formula & symmetry & case & method & remark & result \\
\hline
GeSb2Te4 & R3m, No. 160 & Mn_Sb center (site 2 of 2), substituted fraction x = 1/8 & DFT (LDA) & doubtful: the moment doesn't fit the electron count, so bands are partly filled on this k-mesh & total magnetic moment per cell 4.797 μ_B; maximum spin magnetic moment on a single atom 4.051 μ_B \\
Bi4Ga3InBa4 & P3m1, No. 156 & - & DFT-PBEsol & - & mean atomic volume 33.4 Å³ per atom \\
Ti2CaO4 & Cmcm, No. 63 & Ba_Ti center, substituted fraction x = 1/12 & hybrid DFT (HSE06) & - & near-Fermi-level density of states (DOS, window half-width ≈ 0.4 eV) 0.043 states/eV per atom \\
Y2CrMnO6 & P21/c & neutral Mn-on-Y antisite, 40-atom cell, from the pure elements & r2SCAN+rVV10 & not the ground state; doubtful: it includes the strain energy of another functional's geometry & ΔEf 5.52 eV \\
Ga4Ba9 & I4/m, No. 87 & - & MACE-MPA-0 (machine-learned potential) & - & E_f -0.22 eV/atom \\
Al2MnFe & P4/mmm, No. 123 & Al_Mn (q = 0) center, 32-atom supercell & DFT (r2SCAN) & doubtful & average displacement of first-nearest-neighbor atoms away from the defect site 0.054 angstrom; largest host-atom relaxation distance 0.103 angstrom \\
InNi5(100) slab & Cmmm, No. 65 & d_slab = 3.6 Å & DFT (r2SCAN) & doubtful & surface formation energy 1.87 J/m2 \\
ZnAuRh2Ba4 & P-6m2, No. 187 & - & DFT-PBEsol & - & near-Fermi-level density of states (DOS, window half-width ≈ 0.4 eV) 0.810 states/eV per atom \\
FeZr5Sb3 & P63/mcm, No. 193 & Bi_Sb center, substituted fraction x = 1/12 & DFT (r2SCAN) & doubtful & total magnetic moment per cell 6.562 μ_B \\
PtRh2Nb & P4/mmm, No. 123 & Ta_Nb center, substituted fraction x = 1/8 & PET-OMAD-S (machine-learned potential) & - & ΔE_sub -0.32 eV \\
RuTaSi & Pnma, No. 62 & V_Ta (q = 0) center, 24-atom supercell & optPBE-vdW & - & near-Fermi-level density of states (DOS, window half-width ≈ 0.4 eV) 0.640 states/eV per atom \\
GaIn3P2Sb2 & Pm, No. 6 & Al_In center (site 1 of 3), substituted fraction x = 1/12 & hybrid DFT (HSE06) & - & near-Fermi-level density of states (DOS, window half-width ≈ 0.4 eV) 0.049 states/eV per atom \\